DFT results

formula & space group & theory & remark & ΔE$_f$ [eV per atom] \\
\hline
SbScY & P4/nmm & r2SCAN & - & -1.03 \\
C$_2$CaRh$_2$ & Fddd & HSE06 & - & 0.03 \\
Bi$_2$FO$_4$Tl & C2/m & r2SCAN & - & -1.34 \\
Tl6WO12 & R-3 & r2SCAN+rVV10 & - & -1.17 \\
Pb2Si3 & R-3m & LDA & - & 0.32 \\
Hg2Ge2Bi3As & C2 & N12 & - & 0.16 \\
FeOPdTe & P4/nmm & PBEsol & - & -0.53 \\
Al$_5$CuTi & P4/mmm & LDA & - & -0.24 \\
In$_2$P$_3$S$_3$Tl$_3$ & Pmm2 & PBEsol+D3(BJ) & doubtful: it includes the strain energy of another functional's geometry & -0.08 \\
ZrRh2Pd & P4/mmm & r2SCAN-L & - & -0.68 \\
CCdN$_2$ & R$\bar{3}$m & RPA@r2SCAN & - & 0.11 \\
Cd$_2$MgTe$_4$Zn & Pm & r2SCAN & - & -0.68 \\
Al$_2$CoRh & Fm$\bar{3}$m & BEEF-vdW & - & -0.82 \\
Ag3Cd & Pm-3m & PET-OMat-S (machine-learned potential) & - & -0.06 \\
Au$_5$Si & P$\bar{6}$2m & HSE06 & doubtful: it includes the strain energy of another functional's geometry & 0.12 \\
AlAsGa$_3$N$_3$ & Pm & r2SCAN & - & -0.50 \\